Computed values

1. Cs2HgSnTe4 (I-42m), (110) facet: r²SCAN+rVV10 (remark: may be polar) surface energy σ 0.51 J/m^2
2. orthorhombic CrSeCl (Pmmn, No. 59), (001) facet: r²SCAN+rVV10 surface energy σ 0.14 J/m^2
3. cubic WTc<sub>2</sub>Si (Fm-3m, No. 225), (111) facet: r²SCAN surface energy σ 2.97 J/m^2
4. CuZn3InS5 (C2221), (401) surface: r²SCAN surface energy σ 0.59 J/m^2